DFT results

crystal	symmetry	method	remark	spin moment per Cr atom [μ_B]
Cr2K3P3S12	P2_1/c	B3LYP	it relaxed far from the starting structure	2.81